Simulation summary

| Crystal | System | Theory | Remark | log10[k(100 °C)/s⁻¹], starting from the adsorbed state | log10[k(200 °C)/s⁻¹], starting from the adsorbed state | log10[k(300 °C)/s⁻¹], starting from the adsorbed state | log10[k(400 °C)/s⁻¹], starting from the adsorbed state |
|---|---|---|---|---|---|---|---|
| low-cristobalite SiO2(101) with 4.9 single silanol groups per square nanometre | reaction O-ZnMe* + O3 → O-Zn(OOOMe)* (oxidant's insertion; following O-H* + ZnMe2 → O-ZnMe* + CH4; the grafted Zn is bonded to one O of the surface), cell cross-section 1.63 nm² parallel to the surface | transition-state theory on ωB97M-V//r2SCAN+rVV10 | not checked against measurements; a spin crossing wasn't calculated; its electronic state is in doubt; one determinant describes ozone poorly; the surface has already gained unpaired spins | 9.6 | 10.1 | 10.5 | 10.7 |